Computed values

an extra Ru atom in amorphous Y2Si2O7, charge +3, mean over cells' lowest sites
functional: r2SCAN
remark: this method missed its lab check; a learned potential made the glass
nearest-neighbor distance of Ru: 1.96 angstrom

gaseous RuO2H, name: hydridodioxoruthenium
functional: binary-encounter-Bethe (BEB) theory on Hartree-Fock orbitals with an ωB97M-V threshold
remark: not checked against measurements; Hartree-Fock's electronic state may differ from DFT's
total electron impact ionisation cross-section at 12 eV: 0.0651 Å²
total electron impact ionisation cross-section at 15 eV: 0.509 Å²
total electron impact ionisation cross-section at 20 eV: 1.81 Å²
total electron impact ionisation cross-section at 30 eV: 4.03 Å²
total electron impact ionisation cross-section at 50 eV: 6.10 Å²
total electron impact ionisation cross-section at 70 eV: 6.80 Å²

lutetium-doped zinc blende GaN, 41.7 at.% on the cation sublattice, fully relaxed, single Ga28Lu20N48 SQS
functional: LDA
remark: not checked against measurements
energy relative to the wurtzite phase: 69.4 meV per formula unit

clean Ge(100)-p(2×2) with buckled dimers, reaction PCl3 → PCl2* + Cl*, simulation cell cross-section 1.28 nm²
functional: optB88-vdW//r²SCAN+rVV10
remark: not checked against measurements
reaction energy with the products still adsorbed, referenced to the separated reactants: -2.06 eV

PtCl5(OH)²⁻ ion in water solution, singlet state, octahedral geometry
functional: ωB97M-V/SMD//B3LYP-D4 with no outer waters
Pt IAO atomic charge: 1.27 e
average IAO charge per Cl ligand: -0.54 e
sum of IAO atomic charges over the OH ligand: -0.56 e
maximum hydrogen IAO charge: 0.371 e

β-Si3N4(0001) with 6.0 NH2 and 6.0 NH per nm², after replacing 4.0 NH2 per nm² by F, 1.50 nm² cell
functional: r²SCAN+rVV10
remark: from a provisional projection
average Si-N back-bond ICOHP before surface modification (bonds that stay intact, surface Si that receives 1 added F): -8.21 eV
mean ICOHP of the intact Si–N back bonds after modification, for surface Si bonded to 1 added F: -8.42 eV

clean molybdenum (110) surface, inhibitor layer of isopropanol (bound by iPrOH → C3H7O* + ½ H2), simulation cell cross-section 1.54 nm²
functional: rev-vdW-DF2//r²SCAN+rVV10
remark: r2SCAN+rVV10 missed its lab check on layers' densities and losses; the full layer's count is a toss-up
saturation coverage, until sites run out or further molecules gain over 1.3 eV less than the first: 3.9 molecules per nm²

In-Ga-Zn oxide (amorphous, 2:2:1 metal atomic ratio), O atom (bonded to 2 Ga and 1 Zn; 2.91 Å from the defect) at interstitial H (charge +1; as a hydroxyl; nearest metals Ga at 2.3 Å, Ga at 2.5 Å, Zn at 2.6 Å, In at 2.7 Å and Zn at 3.2 Å)
functional: r2SCAN
remark: such values missed their lab check; a learned potential made the glass
¹⁷O NMR quadrupolar coupling parameter C_Q: 5.89 MHz
η (EFG): 0.49